| Compound | Symmetry | Case | Functional | Remark | Optical absorption edge taken at α = 1 μm⁻¹ [eV] |
|---|---|---|---|---|---|
| MgSn2Br4Cl2 | C2/m | - | r2SCAN+rVV10 with independent particles and G0W0's gap, where absorption reaches 1 per μm | 0.42 eV above the gap | 4.46 |
| Li2ThCl6 | P-31m | gap: HSE06, wavelength: 589, thickness: 500 | r2SCAN+rVV10 with independent particles and HSE06's gap, where absorption reaches 1 per μm | by direct transitions alone, 0.03 eV above the indirect gap | 6.30 |